1. TiB2 (space group P6/mmm), dissolved W, rich limits set by the pure elements or spontaneous vacancies, ignoring other compounds: optB86b-vdW on r2SCAN geometries (remark: not checked against measurements; may not be converged with the cell's size; this route is in doubt) Q_int (equilibrium, Ti-rich, from the most stable site) 12.32 eV, Q_int (equilibrium, B-rich, from the most stable site) 15.61 eV